First-principles data

Within PET-OMAD-S (machine-learned potential), Ge substituting for As in Cu3AsTe4 [I-42m] (1 in 4) is found to have an energy of substitution of -0.60 eV.

Within PBEsol, Pt_Pd in ZrPd2O6 [P-31m, #162] (site fraction 1/6) is found to have an energy of substitution of -0.41 eV.

Within SOGGA11, Ca_Sn in Ti2Sn [P6_3/mmc, #194] (site fraction 1/12) (remark: doubtful: it includes the strain energy of another functional's geometry) is found to have an energy of substitution of 3.90 eV.

In_Zn (site 2 of 2) in Sr4Pd5Zn3 [P-6m2, #187] (site fraction 1/9) was studied in HSE06, where its energy of substitution equals -0.10 eV.

Cu_Zn in RuZn6 [Fm-3m, #225] (site fraction 1/24) was studied in PET-OMat-S (machine-learned potential), where its energy of substitution equals -0.06 eV.

Within TM, P_N in VTi3C3N [R3m, #160] (site fraction 1/4) (remark: doubtful: it includes the strain energy of another functional's geometry) is found to have an energy of substitution of 3.50 eV.

Within revTPSS, Nb_Ta in HfTaC2 [R-3m, #166] (site fraction 1/7) (remark: doubtful: it includes the strain energy of another functional's geometry) is found to have an energy of substitution of 0.32 eV.

Within PET-OMat-S (machine-learned potential), Hf_Co in L10 CoPt (site fraction 1/16) is found to have an energy of substitution of -2.44 eV.

Co_Ni (site 1 of 2) in HfMoNi6 [P-6m2, #187] (site fraction 1/18) was studied in r²SCAN, where its energy of substitution equals 0.38 eV.

Zr_Ta (site 2 of 2) in anosovite-type Ta3N5 (site fraction 1/18) was studied in HSE06, where its energy of substitution equals 1.08 eV.

Within PBEsol, Co_Ni in Ni2Si3 [P6_3/mmc, #194] (site fraction 1/12) is found to have an energy of substitution of -0.10 eV.

Within HSE06, Ta_Ir in arsenopyrite-type IrN2 (site fraction 1/12) is found to have an energy of substitution of -1.96 eV.

Within PET-OMat-S (machine-learned potential), Mg substituting for Hf in tetragonal SrHfO3 [I4/mcm] (1 in 8) is found to have an energy of substitution of 7.41 eV.

Within r²SCAN, Ga_Zn (site 1 of 2) in Cd4Zn2STe5 [P1, #1] (site fraction 1/6) is found to have an energy of substitution of 1.17 eV.

Within SCAN+rVV10, Sn_Ge in orthorhombic ZnGeN2 [Pna2_1, #33] (site fraction 1/8) (remark: doubtful: it includes the strain energy of another functional's geometry) is found to have an energy of substitution of 1.34 eV.

Within HSE06, Nb_Zr in ZrIr5P [P4/mmm, #123] (site fraction 1/4) is found to have an energy of substitution of 0.35 eV.

I_Se (site 4 of 7) in Hf4Se7Te [P3m1, #156] (site fraction 1/21) was studied in rev-vdW-DF2, where its energy of substitution equals 0.27 eV.

Within HSE06, Cr_W in Rh2WO6 [P4_2/mnm, #136] (site fraction 1/4) is found to have an energy of substitution of 2.77 eV.

Within PET-OMat-S (machine-learned potential), Mg_Ti in TiRh7 [Fm-3m, #225] (site fraction 1/4) is found to have an energy of substitution of 1.27 eV.

Ru substituting for Ir in VIr3 [Pm-3m] (1 in 24) was studied in HSE06, where its energy of substitution equals 0.42 eV.

Cl_O (next to 1 Al, 1 Cu and 2 In) in Cu2InAlO4 [P2/m, #10] (site fraction 1/16) was studied in r²SCAN (remark: doubtful), where its energy of substitution equals 4.49 eV.

Al_Ge in SrCo3Ge2 [P6/mmm, #191] (site fraction 1/12) was studied in LDA (remark: doubtful: it includes the strain energy of another functional's geometry), where its energy of substitution equals 0.34 eV.

P_O in CaOF [C2/m, #12] (site fraction 1/8) was studied in rMS-RPBEl (remark: doubtful: it includes the strain energy of another functional's geometry), where its energy of substitution equals 3.08 eV.

Within r2SCAN+D3(BJ), Sn_Ga in Ga2S2Se [I4_1md, #109] (site fraction 1/12) (remark: doubtful: it includes the strain energy of another functional's geometry) is found to have an energy of substitution of 1.87 eV.